Calculated properties

In-Ga-Zn oxide (amorphous, 3:1:1 metal atomic ratio), In atom (bonded to 5 O; 2.29 Å from the defect) at an O vacancy holding one H (charge +1; as H on metal; the missing O was bonded to 4 In; nearest metals In at 2.1 Å, In at 2.3 Å, In at 2.3 Å, In at 2.5 Å and In at 3.1 Å) | r2SCAN (remark: not checked against measurements; a learned potential made the glass; without the cell's charged background, about 0.2 eV higher per unit of positive charge; with the core hole its sign may differ) | ΔEB(In 1s, initial state) with respect to the pristine-film In average -0.25 eV | initial-state ΔBE(In 1s) vs. the same atom without the defect 0.19 eV
an extra V atom in amorphous ZrB2, relaxed from the largest voids, mean over sites | PBEsol on r2SCAN geometries (remark: not checked against measurements; a learned potential made the glass) | heat of solution relative to bulk V 0.10 eV
α-cristobalite SiO2(101) with 4.9 single silanols per nm², band of the bend of OH bonded to Si (mixed with the Si-O stretch of OH bonded to Si; one mode per cell) at the reacting site before the step O-MoCl4* + N2H4 → O-MoCl3(NHNH2)* + HCl (earlier: MoCl5 binds at O-H and loses Cl as HCl), 1.6 nm² cell | PBEsol (remark: such values missed their lab check in r2SCAN+rVV10) | harm. freq. 892 1/cm
Al(CH3CH(CH2)CH3)Cl2 fragment on the aluminum/Ru-terminated RuAl(110) surface | detailed balance with unit sticking on r2SCAN+rVV10//rev-vdW-DF2 (remark: the same calculation in rev-vdW-DF2 missed its lab check on binding energies; the slab's lower magnetic state isn't used) | base-10 logarithm of the desorption rate constant in s⁻¹ at 200 °C -12.0 | base-10 logarithm of the desorption rate constant in s⁻¹ at 300 °C -6.7 | base-10 logarithm of the desorption rate constant in s⁻¹ at 400 °C -3.0
monoclinic ZrO2, Bi-for-Zr substitution (Bi_Zr), total magnetization (μB): 0 for q = +1, 1 for q = 0 | r2SCAN (remark: one charge is never the lowest (negative U); such energies were too low in their lab check) | vertical emission energy for radiative electron capture at charge state +1 1.76 eV | vertical absorption energy for exciting an electron from the defect at charge 0 to the conduction band 3.64 eV
Ti3SiC2 (P6_3/mmc), K diffusion via vacancies, on the Si sublattice, in a pair with one Si vacancy | r2SCAN (remark: not checked against measurements; activation energies built on it missed their lab check) | migration energy in the (001) plane 0.84 eV | highest saddle-point energy for solute jumps, relative to the most stable solute–vacancy pair 0.54 eV
BH3* → BH2* + H* on Ir(211) precovered with 3.7 B/nm², 1.09 nm² surface supercell | r2SCAN+rVV10//rev-vdW-DF2 (remark: the same calculation in rev-vdW-DF2 missed its lab check on clean surfaces' barriers; a bond is so stretched that an adsorbate may be little more than its pieces; an adsorbed state may be short-lived; no saddle was found on the path; the top lies below the separated reactants or products) | energy barrier of the proposed pathway from the adsorbed reactant 0.14 eV
the aqueous cleavage of the Si-N bond of Si(NH2)2(OH)-NHSiH3 (a cluster model of silicon nitride) by H3PO4, 4 further explicit waters, etchant at 1 mol/L, associative path | LC-ωPBE-D3(BJ)/SMD//B3LYP-D4 (remark: this method missed its lab check) | relative Gibbs energy of the pre-reactive complex (25 °C, separated reactants as zero) -5.3 kJ mol⁻¹ | ΔG of the first intermediate (adduct) vs. separated reactants at 25 °C -42.1 kJ mol⁻¹ | ΔG(TS2, 3 H transfers) vs. separated reactants at 25 °C -31.5 kJ mol⁻¹ | G(INT2, adduct) − G(separated reactants) at 25 °C -70.2 kJ mol⁻¹ | G(TS3, Si-O forming) − G(separated reactants) at 25 °C -39.4 kJ mol⁻¹ | Gibbs energy of the third reaction intermediate (adduct) minus the summed Gibbs energies of the individual reactants at 25 °C -42.7 kJ mol⁻¹
MoSi2 (I4/mmm), free-standing 2.27 nm thick (110) film, 10 atomic layers, 300 K, current along [1-10] | r2SCAN (remark: not checked against measurements) | ballistic conductance per unit width for a Fermi level shift of -0.2 eV 4.34 G₀/nm | ballistic conductance per unit width for a Fermi level shift of -0.1 eV 4.38 G₀/nm | ballistic conductance per unit width for a Fermi level shift of +0.1 eV 10.1 G₀/nm | ballistic conductance per unit width for a Fermi level shift of +0.2 eV 9.98 G₀/nm
amorphous In-Zn-O with In:Zn = 1:1, O atom (bonded to 3 In and 1 Zn; 3.65 Å from the defect) at interstitial H (charge -1; as a hydroxyl; nearest metals In at 2.5 Å, In at 2.7 Å, In at 2.8 Å, In at 2.8 Å and In at 3.1 Å) | HSE06 on r2SCAN geometries (remark: such values missed their lab check; a learned potential made the glass; it may ionize in a larger cell; metals trap two of the electrons, and in HSE06 such forms are almost never as stable as charge +1; the sign means little, as η is near 1) | nuclear quadrupole coupling constant C_Q of ¹⁷O -1.85 MHz
Ni(CH3NC(CH3)NCH2)(Me-amd) adsorbed on Al-terminated NiAl(100), Me-amd: N,N'-dimethylacetamidinate | RPBE//rev-vdW-DF2 (remark: the same calculation in rev-vdW-DF2 missed its lab check; some starts fell apart, so it may be short-lived) | reaction energy to form it from solid nickel and gaseous CH4, NH3 and H2 8.20 eV
dissociation of adsorbed CH2CHCH2 into adsorbed CH2CHCH and H on Rh(100) | harmonic transition-state theory on optB88-vdW//rev-vdW-DF2 (remark: the same calculation in rev-vdW-DF2 missed its lab check on barriers) | log10 kf(200 °C) in s⁻¹ 9.2 | log10 kf(300 °C) in s⁻¹ 9.8 | log10 kf(400 °C) in s⁻¹ 10.2 | base-10 logarithm of the per-site reverse rate constant in s⁻¹ at 300 °C and unit coverages 8.6
HfO2 with an amorphous structure, one triplet O2 molecule, at one cell's bottleneck, in a ring of 4 Hf and 4 O atoms, centred 1.73 Å from the nearest atom of the undisturbed glass, closest contact O to O 2.17 Å | transition-state theory on r2SCAN+rVV10 (remark: not checked against measurements; a learned potential made the glass; bonds of the glass change; the search can miss sites where the gas takes an electron or reacts; for the intact gas, which may also react with the glass; the gas is partly an ion, which semilocal DFT favours; some of the gas's spin passes to the glass; a lower path may be missing; the top is approximate, as no saddle converged; uncertain by an order of magnitude or more; a real film may be far more permeable) | cell-specific log10 permeability (mol/(m s Pa), dilute gas, T = 25 °C) -70.8 | cell-specific log10 permeability (mol/(m s Pa), dilute gas, T = 200 °C) -50.6 | cell-specific log10 permeability (mol/(m s Pa), dilute gas, T = 400 °C) -40.3
As2Se3 (C2/m), Cd-for-As substitution (Cd_As), at the 4i position with 6 Se nearest neighbours, average bond length 2.68 Å, under the growth conditions giving the lowest formation energy, Δμ(Cd) = -1.45 eV, Δμ(As) = -0.31 eV vs. the elemental references | r2SCAN+rVV10 with HSE06 band edges (remark: not checked against measurements) | formation energy (charge -1, Fermi level at VBM) 0.74 eV | defect formation energy at mid-gap 0.21 eV
wurtzite GaN, Cd–vacancy defect pair (Cd_Ga–v_Ga), μ_tot(q = 0) = 2 μB, μ_tot(q = -1) = 3 μB, q = 0 in a metastable atomic configuration | HSE06 (remark: the same atoms are lower as another defect; may be a broken-symmetry spin state; the spin is unsure) | acceptor ionization energy (−/0) 1.05 eV | acceptor level (−/0) below Ec 2.16 eV
thermal ALD of W on W(110) from WOF4, then chd, doses: 10 Pa for 2 s then 100 Pa for 10 s, with 5 s purges, chd: 1,3-cyclohexadiene | a mean-field microkinetic model on r2SCAN+rVV10//rev-vdW-DF2 (worse than guessing on published processes) (remark: this model missed its lab check; saturation is unsure, as dense layers rebuild the surface; no growth of W, with solid C favoured; that may be false, as this functional puts deposition too far uphill; the outcome rests on a by-product's vapour pressure, which is very unsure) | net growth per cycle (GPC) of W at 200 °C 0.00 atoms/nm²
one niobium atom replacing silicon 2.1 Å into CsCl-type RuSi from the (110) facet terminated by ruthenium and silicon | RPBE on rescaled rev-vdW-DF2 geometries (remark: the same calculation in rev-vdW-DF2 missed its lab check on pure metals) | substitutional formation energy E_form (Nb supplied by solid niobium, Si removed to solid silicon) 0.25 eV | impurity segregation energy, E(this site) − E(same site type 4.2 Å deep) -0.35 eV
MgO (Fm-3m), F–vacancy defect pair (F_O–v_Mg), charge +2, spin 3/2, about C2v symmetry, nucleus: O with 6 Mg at 2.04 to 2.14 Å, 2.95 Å from the atom with the most spin, mean of 2 alike | r2SCAN on HSE06 geometries (remark: HSE06, which gave the structure, may spread the hole too far; in a test radical the isotropic part was over 25% off the all-electron value) | ¹⁷O hyperfine coupling (Axx + Ayy + Azz)/3 -1.36 MHz | anisotropic ¹⁷O hyperfine coupling constant b (A∥ = a + 2b) -2.25 MHz
Cd-doped InAlP2 (P-4m2, 6.25% of Al sites substituted, 6.8×10²⁰ cm⁻³), ordered alloy, periodic dopants in charge state q = 0, undoped lattice parameters from r2SCAN, w/o SOC | r2SCAN (remark: the same calculation in HSE06 missed its lab check) | calculated shift in band-gap energy when the undoped host is given as many holes, balanced by a uniform negative background charge 0.028 eV | optical mass of the pristine host at the same hole density with compensating jellium 0.666 m₀ | bare plasma energy of the undoped host with the same number of holes in jellium 1.19 eV
(100) surface of β-ZrF4 with one ZrF4 unit added, reaction ZrI2* + 2 F* → ZrF2I2(g) at the added Zr atom (originally bonded to 6 F), surface unit cell of 1.54 nm² | r2SCAN+rVV10 (remark: not checked against measurements) | desorption energy of the etching product 1.89 eV
Ru2Si (Pnma), isolated [010] nanowire with a diameter of 0.61 nm, made, modeled as a periodic Ru6Si3 cell of 9 atoms | r2SCAN (remark: not checked against measurements; magnetic here, unlike the bulk, perhaps spuriously) | energy per atom relative to the bulk crystal at 0 K 1.425 eV per atom | (E − E_bulk)/A at 0 K (A the nominal surface area) 2.67 J/m²
In-Ga-Zn oxide (amorphous, 2:1:1 metal atomic ratio), O atom (of those within 4 Å) whose 1s level changes most at an O vacancy (charge +2) | r2SCAN with a full core hole (remark: such values missed their lab check; a learned potential made the glass; some sites aren't minima in HSE06; some sites include a lasting rearrangement of the glass) | E_onset(defect) − E_onset(defect-free) for the O K edge of the same atom, averaged over 34 sites -0.07 eV | chemical shift of the O K absorption edge onset relative to the same atom with no defect (bottom of the range over 34 sites) -1.05 eV | shift in the O K-edge onset energy relative to the same atom in the defect-free structure, highest value among 34 sites 0.59 eV | standard deviation (1σ) of the O K-edge absorption onset shift over 34 sites 0.39 eV | ΔE_onset at the O K absorption edge (same atom, with defect minus without), mean over the 4 sites with 2 In + 1 Ga coordination -0.17 eV | mean change in the O K-edge absorption threshold of each atom on introducing the defect, over the 4 O atoms bonded to 2 In, 1 Ga and 1 Zn 0.02 eV
interstitial H atom near the interface of SiO2 with GaN(1-100), d = 1.3 Å from interface 2 into GaN, 1 N bond(s) for q = +1, 3 Ga bond(s) for q = -1 | TASK (remark: one site in one model; a metastable level in HSE06; the H stays a proton, with its electrons on the stack's own atoms; the same calculation in HSE06 missed its lab check) | trap energy ET − EV for the +1/0 transition, with respect to the GaN valence band 2.66 eV
an O vacancy with added Cl near the interface of Si4O5N2 on Si(001), 0.3 Å into the amorphous Si4O5N2 from interface 1 | HISS (remark: one site in one model; its depth differs with its charge; the same calculation in HSE06 missed its lab check) | ε(+1/0) − E_VBM, Si 0.68 eV